DFT results

* CeIrCd2 (Cmcm): r2SCAN (remark: the magnetic order is undecided) lead of parallel spins over the best other order -3.8 meV per magnetic atom
* triclinic CuV2O6: r2SCAN+rVV10 lead of parallel spins over the best other order -10.4 meV per magnetic atom
* monoclinic Ca2TiRuO6 (P2_1/c): r2SCAN (remark: the magnetic order is undecided) lead of parallel spins over the best other order 0.0 meV per magnetic atom
* NbRh3Al2 (P-3m1): r2SCAN (remark: the magnetic order is undecided) lead of parallel spins over the best other order 0.0 meV per magnetic atom
* Mn4Fe3Al (Immm): r2SCAN lead of parallel spins over the best other order -113.3 meV per magnetic atom
* monoclinic Cu15Mg8MnO32 (C2/m): r2SCAN+U (remark: the magnetic order is undecided) lead of parallel spins over the best other order -0.1 meV per magnetic atom